We ran AMSET in r2SCAN with spin-orbit coupling on defect chalcopyrite HgIn2Te4 [I-4] (temperature: 300, carriers: electrons, doping: 19) and found that its n-type carrier mobility at 300 K computed with AMSET is 484 cm2/V·s and its S (AMSET, n_e = 10¹⁹ cm⁻³, T = 300 K) is -84 uV/K. As measured, it has an electron mobility of 200 cm²/(V s) (defect chalcopyrite, 298 K).